Simulation summary

PBEsol gives Ta4Co6RhCu (Cm) a volume per atom of 12.7 Å³/atom.
PBE gives HfTi2Si2 (I4/mmm) (-2.4% biaxial strain in the (110) plane) a volume per atom of 16.1 Å³/atom.